Computed values

Crystal; Space group; Method; Shear modulus [GPa]; Tensile modulus [GPa]; Poisson's coefficient ν; Calculated density [g cm⁻³]; Bulk modulus [GPa]; Universal anisotropy
BiMn(AsO4)2; I-4m2; r2SCAN+U; 44.2; 118; 0.33; 5.90; 113; 1.3